Crystal  Symmetry  Functional  Result
Sr2Pd2Ga  Fdd2  r2SCAN  mean Bader charge (Sr) 1.30 e; mean Bader charge (Pd) -1.14 e; mean Bader charge (Ga) -0.32 e
Ga8O5(BO4)(BO3)3  Cm  r2SCAN  elastic constant (C11) 206 GPa; elastic constant (C12) 112 GPa; elastic constant (C13) 101 GPa; elastic constant (C22) 346 GPa; elastic constant (C23) 103 GPa; elastic constant (C33) 175 GPa
AgCuK4As2  C2/m  r²SCAN+rVV10  electrons per atom (filled shells, As 4s) 1.7; band centre from the valence band top (filled shells, As 4s) -9.74 eV; electrons per atom (filled shells, As 4p) 4.6; band centre from the valence band top (filled shells, As 4p) -1.31 eV
La8Zn2Si  C2/m  r2SCAN  reflectance (450 nm) 64 %; reflectance (550 nm) 66 %; reflectance (633 nm) 65 %; reflectance (650 nm) 65 %
C4H16I4N2O2Pb  P21/c  r²SCAN+rVV10  shear modulus 7.8 GPa; Young's modulus 20.4 GPa; Poisson ratio 0.31; density 3.52 g/cm³; hydrostatic bulk modulus 17.4 GPa; universal anisotropy index 0.59
Rb2TeOF4  Cmcm  r2SCAN  electrons per atom (filled shells, Rb 4p) 6.0; band centre from the valence band top (filled shells, Rb 4p) -8.17 eV; electrons per atom (filled shells, Te 5s) 1.4; band centre from the valence band top (filled shells, Te 5s) -7.08 eV; electrons per atom (filled shells, Te 5p) 1.7; band centre from the valence band top (filled shells, Te 5p) -3.60 eV
iron vanadate (FeVO4)  P-1  r²SCAN+U+rVV10  elastic constant (C45) -9.9 GPa; elastic constant (C46) 3.6 GPa; elastic constant (C56) -4.8 GPa
C10H11NO2  P21  r²SCAN+rVV10  energy above hull 206 meV/atom; cohesive energy 4.90 eV/atom; density 1.42 g/cm³